Calculated properties

formula  symmetry  theory  remark  enthalpy of mixing ΔH_mix from the Cm end members SbScSe₂Te and SbScS₂Te [meV per atom]
SbScSeSTe  Cm  PBE0  doubtful: it includes the strain energy of another functional's geometry  11.51
Sb₂Sc₂Se₃STe₂  Cm  PBE0  doubtful: it includes the strain energy of another functional's geometry  -11.11